According to r2SCAN meta-GGA, YbGa2N2 (10-11) in P63/mmc has a surface energy of 1.02 J/m^2.
At the r2SCAN meta-GGA level, GdFeNi4 (130) in Cmmm shows a surface energy of 2.09 J/m^2.
According to r²SCAN+U+rVV10, WOF4 (310) in I4/m has a surface energy of 0.11 J/m^2.
At the r2SCAN meta-GGA level, the (010) surface of Ca4GaSe3 in Cmcm shows a surface energy of 0.43 J/m^2.